Computed values

Q: What does WC give for the neutral mercury vacancy (site 1 of 3) in ordered Cd0.4Hg0.6S0.2Te0.8 (#8) (relative to the pure elements, supercell of 30 atoms) (remark: doubtful: it includes the strain energy of another functional's geometry)?
A: The formation energy is 1.73 eV.

Q: What does PET-OMat-S (machine-learned potential) give for Ni2Zr3Ge4(010) (#12) (6.0 Å thick)?
A: The specific surface energy is 1.45 J/m².

Task: estimate the HSE06 result for Sc2TiB6(10-10) (#191) (18.5 Å thick).
Answer: density of states within about 0.2 eV of the Fermi energy 0.249 states/eV per atom

Q: What does r2SCAN give for a (101) surface slab of LaSc5Zn4 (~10 Å thick, indexed on the ordered crystal's axes, outermost Sc replaced by Zr)?
A: The density of states within about 0.2 eV of the Fermi energy is 1.058 states/eV per atom.

Task: estimate the HSE06 result for Mg8ScPt6 (R-3).
Answer: calculated band gap 0.00 eV

Task: estimate the r2SCAN+rVV10 result for the neutral iron vacancy in ScFe4Ga (#216) (simulation box of 24 atoms).
Answer: density of states within about 0.4 eV of the Fermi energy 0.742 states/eV per atom, spin polarisation of the electronic states near the Fermi level -35.73 %, net spin magnetization integrated over the cell 34.51 μB and largest local spin magnetic moment μ_spin 2.713 μB

Q: What does r2SCAN+D3(BJ) give for ordered TaW0.2Mo0.8(110) (#123) (4.5 Å thick)?
A: The E_vac − EF is 4.63 eV.

Task: estimate the vdW-DF-cx result for Sb substituting for Ti in Hf4TiS10 (P-3m1) (1 in 4) (remark: doubtful: the moment doesn't fit the electron count, so bands are partly filled on this k-mesh).
Answer: net spin magnetization integrated over the cell 0.554 μB and largest local spin magnetic moment μ_spin 0.069 μB

Task: estimate the r2SCAN result for Zr3Ti3SiAs2 (P-62m).
Answer: unit-cell parameter a 6.960 Å, length of lattice vector c 3.778 Å, mass density 6.235 g cm⁻³, average nearest-neighbour interatomic distance 2.667 Å and separation of the closest pair of atoms 2.529 Å

Q: What does r2SCAN give for a nitrogen atom occupying an oxygen lattice site (3-fold site) in Sr2ScZrO6 (#12) (1 of 18 replaced)?
A: The energy of substitution is 5.16 eV.

Q: What does LDA give for a vanadium atom occupying a scandium lattice site in NaCl-type ScS (1 of 16 replaced)?
A: The density of states within about 0.4 eV of the Fermi energy is 0.587 states/eV per atom, the spin polarisation of the electronic states near the Fermi level is 6.71 %, the net spin magnetization integrated over the cell is 2.583 μB and the largest local spin magnetic moment μ_spin is 2.203 μB.

Q: What does r2SCAN+SOC give for an indium atom occupying a gallium lattice site in SrCaPdGa (#5) (1 of 7 replaced)?
A: The density of states within about 0.4 eV of the Fermi energy is 0.591 states/eV per atom.